{"compound": "slab model of the monoclinic ZrO2 (-101) surface (P21/c, free-standing, 8 cation layers)", "system": "with 1 × (3 O → 2 N) substitution on each surface per 35 Å² cell", "method": "one-shot HSE06 on r2SCAN+rVV10 orbitals and geometries", "remark": "this method missed its lab check; the k-mesh can miss a band edge", "mean bulk-based ionization potential (IP) of the top and bottom surfaces [eV]": 7.65}
{"compound": "6-cation-layer unsupported (001) slab of anatase TiO2 (space group I41/amd)", "system": "2×2 slab, coverage of 3 HCl per 57 Å² on each face", "method": "r2SCAN+rVV10", "remark": "the same calculation in HSE06 missed its lab check; sensitive to the arrangement of H; the k-mesh can miss a band edge", "ionization energy from the bulk VBM at the surface with the higher vacuum level [eV]": 8.46, "E_vac − E_VBM(bulk) on the side with the lower vacuum level [eV]": 8.43}
{"compound": "isolated MgO(110) slab of 10 cation planes built from the B1 (Fm-3m) phase", "system": "2×2 slab, coverage of 3 H2O per 50 Å² on each face", "method": "r2SCAN+rVV10", "remark": "the same calculation in HSE06 missed its lab check; sensitive to the arrangement of H; the k-mesh can miss a band edge", "ionization energy from the bulk VBM at the surface with the higher vacuum level [eV]": 5.82, "E_vac − E_VBM(bulk) on the side with the lower vacuum level [eV]": 5.68}
{"compound": "slab model of the monoclinic HfO2 (001) surface (P21/c, free-standing, 6 cation layers)", "system": "bare slab, in-plane cell relaxed, areas from the unrelaxed cell", "method": "one-shot HSE06 on r2SCAN+rVV10 orbitals and geometries", "remark": "not checked against measurements; the k-mesh can miss a band edge", "mean IE of the two faces [eV]": 8.69, "mean electron affinity of the two faces [eV]": 2.84, "calculated bandgap (counting any surface states) [eV]": 5.85}
{"compound": "isolated AlN(100) slab of 9 cation planes built from the B1 (Fm-3m) phase", "system": "clean surface", "method": "one-shot HSE06 on r2SCAN+rVV10 orbitals and geometries", "remark": "this method missed its lab check; the k-mesh can miss a band edge", "mean bulk-based ionization potential (IP) of the top and bottom surfaces [eV]": 5.41}
{"compound": "unsupported (010) nanosheet comprising 4 cationic layers of antipolar Pbca-Hf0.5Zr0.5O2", "system": "10.0 x 5.2 x 5.1 Å reference cell for hkl, interleaved Hf and Zr planes, uncovered surfaces", "method": "r2SCAN+rVV10", "remark": "not checked against measurements; the k-mesh can miss a band edge", "mean IE of the two faces [eV]": 8.16, "mean electron affinity of the two faces [eV]": 4.47, "calculated bandgap (counting any surface states) [eV]": 3.69}
{"compound": "freestanding (101)-oriented rutile GeO2 (P42/mnm) film 6 cation layers thick", "system": "ε∥ = +2% (biaxial), no surface passivation", "method": "r2SCAN+rVV10", "remark": "the same calculation in HSE06 missed its lab check; the k-mesh can miss a band edge", "mean bulk-based ionization potential (IP) of the top and bottom surfaces [eV]": 8.63}